Simulation summary

Task: estimate the ωB97M(2)//PBE0-D3(BJ) result for the gas-phase reaction InMe2Et → InMe2 + Et (remark: not checked against measurements).
Answer: bond strength as the dissociation enthalpy at T = 298 K 248.1 kJ mol⁻¹

Q: What does ωB97M-V//ωB97X-D3(BJ) give for gaseous SiH3(OH) (name: silanol)?
A: The energy of the optimised cation relative to the vertically ionised molecule is -0.50 eV.